Calculated properties

According to r2SCAN meta-GGA, a nanosheet of Zr2TiS6 (space group C2/m) (1-layer-thick film) has an ionization energy of 6.5 eV.
At the HSE06 hybrid DFT level, Rb2CaBr4 (010) (space group C2/m) (film thickness 10.8 Å) shows a conduction band minimum below the vacuum level of 2.0 eV.
At the MS1 level, Ba2HgAs2 (space group Cmc2_1) shows a calculated E_gap of 0.4 eV.
At the GGA-PBEsol level, VGeSb (space group P4/nmm) shows a lattice parameter a of 3.607 Å, a lattice constant c of 7.804 Å, a theoretical density of 8.025 g/cm³, an average nearest-neighbor distance ⟨dNN⟩ of 2.647 Å and a closest atom–atom distance of 2.550 Å.
According to GGA-PBEsol, ScFeSi (100) (space group P4/nmm) (film thickness 7.8 Å) has a γ_surf of 2.2 J m⁻².
At the r2SCAN meta-GGA level, NaCa3Bi2H (010) (space group Immm) (film thickness 9.4 Å) shows a conduction band minimum below the vacuum level of 2.0 eV.
At the HSE06 hybrid DFT level, a film with its surfaces parallel to the (110) planes of ordered SrMg0.5Zn0.5 (~14 Å thick, indexed on the ordered crystal's axes, outermost Zn replaced by Cd) shows a calculated E_gap of 0.0 eV.
According to GGA-PBEsol, LaAg3Sb2 (10-10) (space group P-3m1) (film thickness 16.0 Å) has a calculated E_gap of 0.0 eV.
According to DFT-LDA, a neutral Mg-on-Hg antisite (next to 3 S and 1 Se) in MgHg3S3Se (space group R3m) (32-atom cell, from the pure elements) (remark: doubtful: it includes the strain energy of another functional's geometry) has an energy of formation of -2.1 eV.
According to PET-OMat-S (machine-learned potential), AgCuAu2Sn2 (space group Immm) has a V/N of 20 Å³/atom.
At the r²SCAN+D3(BJ) level, the (100) surface of SrAg2GaS4 (space group I-42m) (13.5 Å film) shows a WF of 6.2 eV.
At the mBJ level, Mg4NiO5 (space group C2/m) shows a highest spin magnetic moment among all atomic sites of 1.772 μ_B.